First-principles data

trigonal NiZnSb₂ [P3̄m1]
functional: r²SCAN
worst-axis ρ0λ: 16.2 ×10⁻¹⁶ Ω m²